Computed values

According to DFT (PBE), Ni4GeSi3 (space group Pm) (+3% biaxial strain in the (001) plane) has a lattice constant a of 5.414 Å, a lattice constant b of 3.466 Å, a lattice constant c of 5.533 Å, a density of 6.264 g/cm³, a mean distance to the nearest neighbour of 2.324 Å and a shortest distance from Ni to its first shell of neighbours of 2.300 Å.

According to CHGNet 0.3.0 (machine-learned potential), TaWTi2N4 (space group P3m1) (+1.6% uniaxial deformation along [0001]) has a volume of 10 Å³/atom.

According to MACE-MPA-0+D3(BJ) (machine-learned potential), Ba2SeS (space group P4/mmm) (+3.6% biaxial strain in the (001) plane) (remark: without LO-TO splitting) has a highest zone-center phonon of 162 cm-1.

According to DFT-LDA, PbSrHf2O6 (space group Fm-3m) has a shear modulus (Hill average) of 103.2 GPa, a Young's modulus (Hill average) of 262.3 GPa, an elastic constant C11 of 394.3 GPa, an elastic constant C12 of 89.80 GPa and an elastic constant C44 of 79.15 GPa.